Simulation summary

| compound | case | functional | remark | result |
|---|---|---|---|---|
| oxidation of the Ge–H bond in the germanium cluster model GeH(GeH$_{3}$)$_{2}$-H by HO$_{2}$⁻ in water | 6 extra explicit waters, c(etchant) = 1 mol/L, oxidation in one step | ωB97M-V/SMD//B3LYP-D4 | this method missed its lab check; probably too high, as this functional overestimates saddles with a long O-O bond; ωB97M-V's barriers for Ge and SiGe are far above those from measured etch rates | maximum Gibbs energy rise from the reactants or any minimum to a later transition state at 25 °C 131.3 kJ mol⁻¹; per-bond log10 TST rate (rate in s⁻¹) for 1 M etchant at T = 25 °C -10.2; log10 of the bimolecular Eyring rate constant per bond (L mol⁻¹ s⁻¹, 25 °C, dilute limit) -10.2 |
| hydrolytic cleavage of the silicon–oxygen bond of the SiO$_{2}$ model compound Si(OH)$_{3}$-OSiF$_{3}$ by H2O in an aqueous medium | competing associative path, not the lowest found, 3 extra explicit waters, pure water | PBE0-D3(BJ)/SMD//B3LYP-D4 | this method missed its lab check | maximum Gibbs energy rise from the reactants or any minimum to a later transition state at 25 °C 81.9 kJ mol⁻¹ |
| H$_{3}$PO$_{4}$-assisted hydrolysis of the Si–N bond of SiH-NH at a corner of the Si$_{4}$(NH)$_{6}$ cage (silicon nitride cluster model, other corners H-terminated) in aqueous solution | microsolvated by 3 extra waters, 1 mol/L etchant, associative route | r2SCAN-D4/SMD//B3LYP-D4 | this method missed its lab check; rough, as its top isn't a saddle; ωB97M-V's Si-N barriers are far below those from measured etch rates | maximum Gibbs energy rise from the reactants or any minimum to a later transition state at 25 °C 17.7 kJ mol⁻¹; per-bond log10 TST rate (rate in s⁻¹) for 1 M etchant at T = 25 °C 9.7 |
| Ge(SiH$_{3}$)$_{2}$(OH)-GeH$_{3}$/H2O etch reaction (SiGe cluster model, Ge-Ge bond breaking, aqueous) | 3 additional explicit water molecules, pure water, associative mechanism | LC-ωPBE-D3(BJ)/SMD//B3LYP-D4 | this method missed its lab check; ωB97M-V's barriers for Ge and SiGe are far above those from measured etch rates | maximum Gibbs energy rise from the reactants or any minimum to a later transition state at 25 °C 158.8 kJ mol⁻¹; decadic logarithm of the Eyring–Polanyi rate per bond in s⁻¹ at 25 °C in neat water -15.0 |
| cleavage of the Si-Si bond in the Si model cluster Si(SiH$_{3}$)(OH)$_{2}$-SiH$_{3}$ by HO$_{2}$⁻ in aqueous solution with retention of the anion's O-O bond | plus 3 explicit H2O, etchant conc. 1 M, proceeding associatively on a path other than the lowest found | DLPNO-CCSD(T)/CBS//B3LYP-D4 plus ωB97M-V/SMD solvation | this method missed its lab check | maximum Gibbs energy rise from the reactants or any minimum to a later transition state at 25 °C 35.8 kJ mol⁻¹ |
| the aqueous oxidation of the Ge-H bond of Ge(GeH3)F2-H (a cluster model of germanium) by H2O2 | 3 further explicit waters, etchant at 1 mol/L, an alternative to the lowest path found, one-step oxidation | ωB97M-V/SMD//B3LYP-D4 | this method missed its lab check; a closed shell was kept, though an open one is lower; probably too high, as this functional overestimates saddles with a long O-O bond; ωB97M-V's barriers for Ge and SiGe are far above those from measured etch rates | maximum Gibbs energy rise from the reactants or any minimum to a later transition state at 25 °C 176.0 kJ mol⁻¹ |
| the aqueous cleavage of the In-P bond of In(OH)2(H2O)-PH2 (a cluster model of InP) by HF2⁻ | 3 further explicit waters, etchant at 1 mol/L, a path on which the metal first binds the new group | PBE0-D3(BJ)/SMD//B3LYP-D4 | this method missed its lab check; the metal has fewer neighbors than in many solids, so may react far more easily than its film; the metal may hold too few waters; ωB97M-V's barriers on metals are below measured ones | largest free energy barrier at 25 °C measured from the reactants or any preceding on- or off-pathway minimum 71.1 kJ mol⁻¹; per-bond log10 TST rate (rate in s⁻¹) for 1 M etchant at T = 25 °C 0.3 |
| aqueous cleavage of the Si-O bond of Si(OH)-O at a corner of the prism Si6O9, on the edge between its two triangles, whose other corners bear H (a cluster model of SiO2) by water (helped by H3PO4) | microsolvated by 3 extra waters, 1 mol/L etchant, associative route | LC-ωPBE-D3(BJ)/SMD//B3LYP-D4 | this method missed its lab check | maximum Gibbs energy rise from the reactants or any minimum to a later transition state at 25 °C 97.2 kJ mol⁻¹; per-bond log10 TST rate (rate in s⁻¹) for 1 M etchant at T = 25 °C -4.2 |
| the aqueous cleavage of the Ge-Ge bond of Ge(GeH3)(OH)2-GeH3 (a cluster model of germanium) by OH⁻ | 3 further explicit waters, etchant at 1 mol/L, associative path | r2SCAN-D4/SMD//B3LYP-D4 | this method missed its lab check; ωB97M-V's barriers for Ge and SiGe are far above those from measured etch rates | maximum Gibbs energy rise from the reactants or any minimum to a later transition state at 25 °C 56.6 kJ mol⁻¹; per-bond log10 TST rate (rate in s⁻¹) for 1 M etchant at T = 25 °C 2.9 |
| HF-assisted hydrolysis of the Si–H bond of the silicon cluster model Si(SiH$_{3}$)$_{3}$-H in aqueous solution | microsolvated by 3 extra waters, 1 mol/L etchant, associative route | DLPNO-CCSD(T)/CBS//B3LYP-D4 plus ωB97M-V/SMD solvation | this method missed its lab check | maximum Gibbs energy rise from the reactants or any minimum to a later transition state at 25 °C 159.0 kJ mol⁻¹; per-bond log10 TST rate (rate in s⁻¹) for 1 M etchant at T = 25 °C -15.1 |
| breaking of the Si-O bond in a cluster model of SiO$_{2}$, Si(OSiH$_{3}$)(OH)$_{2}$-OSiH$_{3}$, on reaction with NH$_{2}$O⁻ in the aqueous phase | microsolvated by 3 extra waters, 1 mol/L etchant, associative route | r2SCAN-D4/SMD//B3LYP-D4 | this method missed its lab check | maximum Gibbs energy rise from the reactants or any minimum to a later transition state at 25 °C 62.1 kJ mol⁻¹; per-bond log10 TST rate (rate in s⁻¹) for 1 M etchant at T = 25 °C 1.9 |
| In–N bond rupture by aqueous HCl attack on the [In(OH)$_{3}$–NH$_{2}$]⁻ cluster used to model InN in alkali | with 3 extra waters treated explicitly, 1 mol L⁻¹ preassembled etchant, metal first coordinates the incoming group | r2SCAN-D4/SMD//B3LYP-D4 | this method missed its lab check; the metal has fewer neighbors than in many solids, so may react far more easily than its film; the metal may hold too few waters; ωB97M-V's barriers on metals are below measured ones | maximum Gibbs energy rise from the reactants or any minimum to a later transition state at 25 °C 38.6 kJ mol⁻¹; log10 of the reaction rate per bond in 1/s from the Eyring equation at 25 °C with the preassociated etchant complex at 1 M 6.0 |
| ethylenediamine-assisted hydrolysis of the Si–O bond in the low-k organosilicate cluster model Si(CH$_{3}$)$_{3}$–OSiH$_{3}$ in aqueous solution | microsolvated by 3 extra waters, 1 mol/L etchant, associative route | LC-ωPBE-D3(BJ)/SMD//B3LYP-D4 | this method missed its lab check | maximum Gibbs energy rise from the reactants or any minimum to a later transition state at 25 °C 88.7 kJ mol⁻¹; per-bond log10 TST rate (rate in s⁻¹) for 1 M etchant at T = 25 °C -2.7 |
| the aqueous cleavage of the Zr-O bond of Zr(OH)3-OSi(OH)3 (a cluster model of a silicate of Zr) by HF with H3O⁺ | 3 further explicit waters, etchant at 1 mol/L, its parts already together, a path on which the metal first binds the new group | PBE0-D3(BJ)/SMD//B3LYP-D4 | this method missed its lab check; the metal has fewer neighbors than in many solids, so may react far more easily than its film; the metal may hold too few waters; ωB97M-V's barriers on metals are below measured ones; forms with a further bridge, which can be much lower, were left out | maximum Gibbs energy rise from the reactants or any minimum to a later transition state at 25 °C 57.4 kJ mol⁻¹; log10 of the reaction rate per bond in 1/s from the Eyring equation at 25 °C with the preassociated etchant complex at 1 M 2.7 |
| aqueous cleavage of the Si-N bond of Si(OPO(OH)2)(OH)2-NHSiH3 (a cluster model of nitride in phosphoric acid) by HF with H3O⁺ | associative reaction path, 1 M etchant as a preformed complex, 3 added explicit waters | ωB97M-V/C-PCM//B3LYP-D4 | this method missed its lab check; ωB97M-V's Si-N barriers are far below those from measured etch rates | maximum Gibbs energy rise from the reactants or any minimum to a later transition state at 25 °C 17.7 kJ mol⁻¹; log10 of the reaction rate per bond in 1/s from the Eyring equation at 25 °C with the preassociated etchant complex at 1 M 9.7 |
| aqueous oxidation of the Si-Si bond of Si(SiH3)(PH2)(OH)-SiH3 (a cluster model of silicon with phosphorus) by HO2⁻ | explicit solvation by 3 extra waters, 1 molar etchant, oxidation in more than one elementary step | DLPNO-CCSD(T)/CBS//B3LYP-D4 plus ωB97M-V/SMD solvation | this method missed its lab check | maximum Gibbs energy rise from the reactants or any minimum to a later transition state at 25 °C 39.6 kJ mol⁻¹; per-bond log10 TST rate (rate in s⁻¹) for 1 M etchant at T = 25 °C 5.8 |